Ir4CaSi2 [No. 136] by r2SCAN -> E_form -0.7 eV/atom
In3Se [No. 44] by r2SCAN+rVV10 -> E_form -0.2 eV/atom